[DFT-r2SCAN] Zn2GaAl3O8 (Cm, #8): average distance from the Ga site to its 6 nearest neighbors = 2.045 Å
[DFT-HSE06] Ag2AlGaO4 (P2/m, #10): average distance from the Ga site to its 6 nearest neighbors = 1.988 Å